Computed values

Within r2SCAN, Al1 Au1 Zr1 [#216] is found to have a magnetic moment per atom of 0.00 μB per atom. YOsO4 [P-1] was studied in HSE06, where its magnetic moment per atom equals 0.00 μB per atom. perovskite KNiF3 [Pm-3m] was studied in HSE06, where its magnetic moment per atom equals 0.00 μB per atom. Within r2SCAN+rVV10, Mg1 O6 Sn1 Zr2 [#26] is found to have a magnetic moment per atom of 0.00 μB per atom. B3 Ta4 [#8] was studied in r2SCAN, where its magnetic moment per atom equals 0.00 μB per atom. Within SCAN, Cu1 O2 Pb1 [#74] is found to have a magnetic moment per atom of 0.00 μB per atom. Ag4 Co1 S3 [#14] was studied in r2SCAN+rVV10, where its magnetic moment per atom equals 0.00 μB per atom. Within r2SCAN, Li1 Na2 O4 V1 [#2] is found to have a magnetic moment per atom of 0.00 μB per atom. B1 Co1 O3 [#167] was studied in r2SCAN+U, where its magnetic moment per atom equals 0.00 μB per atom. CuBi [P-3] was studied in optB86b-vdW, where its magnetic moment per atom equals 0.00 μB per atom. Fe6 Ga1 In3 Mn1 O18 Ti1 [#7] was studied in r2SCAN+U (remark: the magnetic order is undecided), where its magnetic moment per atom equals 0.00 μB per atom. Within r2SCAN+rVV10, Hf2 S5 [#11] is found to have a magnetic moment per atom of 0.00 μB per atom. Within r2SCAN, Al6 Ge1 [#38] is found to have a magnetic moment per atom of 0.00 μB per atom. Ba2Fe3PdAs4 [Ibam] was studied in r2SCAN, where its magnetic moment per atom equals 0.00 μB per atom. Within r2SCAN+U+rVV10, O6 Sn1 Ti2 [#136] is found to have a magnetic moment per atom of 0.00 μB per atom. Li2 Mg1 S3 Yb1 [#62] was studied in r2SCAN, where its magnetic moment per atom equals 0.00 μB per atom. Within r2SCAN, Cd1 O4 Zn3 [#121] is found to have a magnetic moment per atom of 0.00 μB per atom. Within r2SCAN, Cu12 Fe17 O40 Ru1 [#12] is found to have a magnetic moment per atom of 0.00 μB per atom. manganese(II) metasilicate clinopyroxene was studied in r2SCAN+U, where its magnetic moment per atom equals 0.00 μB per atom. Within r2SCAN+rVV10, CuGaMoO5 [Pca21] is found to have a magnetic moment per atom of 0.00 μB per atom. O6 Ru1 Si2 [#5] was studied in r2SCAN, where its magnetic moment per atom equals 0.00 μB per atom. Within r2SCAN, Co12 Pt1 Rh3 [#44] is found to have a magnetic moment per atom of 1.59 μB per atom. Ag1 F6 Mn1 [#2] was studied in r2SCAN+U, where its magnetic moment per atom equals 0.25 μB per atom. Al1 La3 O12 Sc3 Y1 [#1] was studied in r2SCAN, where its magnetic moment per atom equals 0.00 μB per atom. PdSc2O4 [P21/c] was studied in r2SCAN, where its magnetic moment per atom equals 0.00 μB per atom. Sn5Si [C2/m] was studied in r2SCAN, where its magnetic moment per atom equals 0.00 μB per atom. P2 Se6 Ti1 [#43] was studied in r2SCANh, where its magnetic moment per atom equals 0.00 μB per atom. Within r2SCAN, Ga2 O3 Pd1 [#4] (remark: the magnetic order is undecided) is found to have a magnetic moment per atom of 0.06 μB per atom. Within r2SCAN, Fe4 Ge1 Ti3 [#123] is found to have a magnetic moment per atom of 0.00 μB per atom. Within r2SCAN+U, Cr1 O3 V1 [#161] (remark: the magnetic order is undecided) is found to have a magnetic moment per atom of 0.00 μB per atom. Within r2SCAN, Mo1 N5 Ti3 [#82] is found to have a magnetic moment per atom of 0.00 μB per atom. Within r2SCAN+U, Ni3GeO5 [R-3m] (remark: the magnetic order is undecided) is found to have a magnetic moment per atom of 0.17 μB per atom.